First-principles data

1. GaAs, interstitial arsenic, M<sub>tot</sub> = 0 μ_B at q = +1, M<sub>tot</sub> = 1 μ_B at q = 0, metastable state at q = 0: HISS (remark: other motions may carry the capture; one vibration describes it poorly; from an extrapolated curve; such barriers missed their lab check, and real ones can be far lower) ΔE<sub>b</sub> for h⁺ capture (Marcus), initial charge state 0 0.06 eV
2. Si, complex formed by a carbon interstitial defect and platinum on a lattice site, M<sub>tot</sub> = 1 μ_B at q = +1, M<sub>tot</sub> = 0 μ_B at q = 0, metastable state at q = +1: HISS (remark: the same atoms are lower as another defect; the spin is unsure; such barriers missed their lab check, and real ones can be far lower) Marcus barrier height for electron trapping at the defect with charge +1 2.07 eV, ΔE<sub>b</sub> for h⁺ capture (Marcus), initial charge state 0 0.02 eV